DFT-LDA run on Y2AlGe2 (space group Immm) finished: density = 5.75 g/cm^3, D(EF) = 0.53 per eV per atom